GeTa [I4<sub>1</sub>/amd] | optB86b-vdW | volume per atom 17 Å3/atom
AuInNiPd [Pmmm], (001) plane strained biaxially by -2% | r²SCAN (remark: without LO-TO splitting) | ω<sub>max</sub>(Γ) 209 cm-1
CaCo<sub>2</sub>O<sub>6</sub> [P-31m], +2.25% uniaxial deformation along [11-20] | PET-OMat-S (machine-learned potential) (remark: without LO-TO splitting) | ω<sub>max</sub>(Γ) 628 cm-1
AgLa<sub>2</sub>Si [Fm-3m] | r²SCAN | volume per atom 27 Å3/atom